DFT results

PBEsol run on tantalum nitride TaN in P-62m, (10-10) surface, slab thickness = 15.1 Å finished: density of states within about 0.2 eV of the Fermi energy = 0.370 states/eV per atom